First-principles data

Crystal; Space group; System; Functional; Strain energy per atom [meV atom⁻¹]; Average in-plane stress (tensile positive) [GPa]
ordered Si₀.₅Ge₀.₅; I-4m2, #119; biaxial ε∥ = -0.8%, (001) plane; Tersoff (force field); 1.290; -1.222